| Formula | Functional | Remark | Reaction energy (each species adsorbed separately) [eV] |
|---|---|---|---|
| the reaction (Cp)* → cyclo[CCHCHCHCH]* + H* on Ru(10-15) | optB88-vdW//rev-vdW-DF2 | not checked against measurements | -0.20 |
| the reaction MoCl* + H* → Mo* + HCl* on Mo(321) | r2SCAN+rVV10//rev-vdW-DF2 | this method puts whole depositions too far uphill | 2.95 |